DFT results

[RPBE at r2SCAN's lattice] zinc-blende gallium arsenide [F-43m, cubic], nearest-neighbor B_Ga–Zn_Ga pair, defect charge -1, Cs point symmetry: mean distance from B to 4 As neighbours (for the defect's B, 64-site cell, one k-point) = 2.159 Å